Computed values

We ran r2SCAN meta-GGA on MoRu2Si2Ta (space group Pmm2, no. 25) (periodic 2/2 multilayer) and found that its mean distance from Ta to its 14 nearest neighbours is 2.817 Å.
We ran DFT (PBEsol) on Ti2TaWMo2Co2 (space group Pmm2) (1 + 1 superlattice) and found that its mean distance from Ta to its 14 nearest neighbours is 2.849 Å.